Computed values

Si hopping along Si⁰-Ge(for Si³⁺)-O at a Si(001)/SiO2 interface, model A (entry 5: Si-Si 2.33 Å, Si-O-Si 131°)
functional: HSE06
E_f (relative to the atom in c-Si): 3.66 eV
energy after the jump minus energy before: -0.0635 eV
Em: 1.09 eV

Si hopping along O-Ge(for Si⁴⁺)-NH(for O) at a Si(110)/SiO2 interface, model D (around 28: Si-O-Si 158° and 135°) at +3.8% strain
functional: HSE06
E_f (relative to the atom in c-Si): 2.64 eV
energy after the jump minus energy before: -0.856 eV

B hopping along O-Si⁴⁺-O at a Si(111)/SiO2 interface, model E (around 10: Si-O-Si 135° and 172°)
functional: HSE06
E_f (relative to the atom in c-Si): 3.01 eV
energy after the jump minus energy before: -0.447 eV
Em: 0.803 eV

Ge hopping along Ge(for Si³⁺)-O-Si⁴⁺ at a Si(110)/SiO2 interface, model A (across 7: Si-O-Si 134°) at -0.1% strain
functional: PET-MAD (a learned potential)
E_f (relative to the atom in c-Si): 2.00 eV
energy after the jump minus energy before: 1.49 eV

Si⁰–Si²⁺–O diffusion pathway for phosphorus at the interface between (001) silicon and SiO2 (model A, entry 50: Si–Si = 2.35 Å, Si–O–Si = 148°) subjected to +3.0% strain
functional: HSE06
E_f (relative to the atom in c-Si): 1.60 eV
Em: 2.02 eV

elementary Pb diffusion step along Si⁰→Si²⁺→O at the rough interface of SiO2 with (001)-oriented silicon (entry 7, 2.40 Å Si–Si bond, 132° Si–O–Si angle)
functional: PET-MAD (a learned potential)
E_f (relative to the atom in c-Si): 2.91 eV
energy after the jump minus energy before: -1.28 eV

Sb hopping along Si³⁺-O-Si⁴⁺ at a thick rough Si(001)/SiO2 interface, model E (across 7: Si-O-Si 129°) at +4.0% strain
functional: PET-MAD (a learned potential)
E_f (relative to the atom in c-Si): 2.40 eV
Em: 0.928 eV

carbon diffusion via O-Si⁴⁺-O around site 126 (Si-O-Si bond angles of 162° and 131°) in +1.0%-strained amorphous SiO2 in the presence of an O vacancy
functional: HSE06
E_f (relative to the atom in c-Si): 3.57 eV
energy after the jump minus energy before: -0.937 eV

C hopping along Si⁰-Ge(for Si³⁺)-NH(for O) at a Si(110)/SiO2 interface, model D (entry 28: Si-Si 2.34 Å, Si-O-Si 139°)
functional: HSE06
E_f (relative to the atom in c-Si): 1.36 eV
energy after the jump minus energy before: 1.81 eV

Si migration along O-Si⁴⁺-O at the Si(001)/SiO2 interface under +0.7% strain (model A, around site 18, Si-O-Si angles 144° and 154°)
functional: PET-MAD (a learned potential)
E_f (relative to the atom in c-Si): 3.00 eV
Em: 1.82 eV

P hopping along Si⁰-Ge(for Si³⁺)-O at a Si(110)/SiO2 interface, model C (entry 40: Si-Si 2.34 Å, Si-O-Si 140°)
functional: HSE06 (VASP, on a learned potential's structure)
E_f (relative to the atom in c-Si): 2.71 eV
energy after the jump minus energy before: 0.0325 eV

Pb hopping along O-Si⁴⁺-S(for O) at a Si(110)/SiO2 interface, model A (around 8: Si-O-Si 129° and 153°) at -0.1% strain
functional: PET-MAD (a learned potential)
E_f (relative to the atom in c-Si): 2.58 eV
energy after the jump minus energy before: 0.187 eV

S hopping along O-Si⁴⁺-O in amorphous SiO2, model C (around 81: Si-O-Si 138° and 162°)
functional: PET-MAD (a learned potential)
E_f (relative to the atom in c-Si): 2.51 eV
energy after the jump minus energy before: 0.653 eV

Si hopping along Si⁰-Si²⁺-NH(for O) at a rough Si(001)/SiO2 interface (entry 27: Si-Si 2.45 Å, Si-O-Si 142°) at +1.7% strain
functional: HSE06
E_f (relative to the atom in c-Si): 3.07 eV
energy after the jump minus energy before: -0.594 eV

N hopping along Sn(for Si⁰)-Si³⁺-S(for O) at a rough Si(001)/SiO2 interface (entry 19: Si-Si 2.35 Å, Si-O-Si 140°)
functional: PET-MAD (a learned potential)
E_f (relative to the atom in c-Si): -1.46 eV
Em: 2.06 eV

arsenic diffusion via the Si⁰–Si²⁺–O pathway at the -1.2% strained SiO2/Si(001) interface (model B, entry 21, d(Si–Si) = 2.35 Å, ∠Si–O–Si = 142°)
functional: HSE06
E_f (relative to the atom in c-Si): 2.21 eV
energy after the jump minus energy before: 1.34 eV
Em: 2.56 eV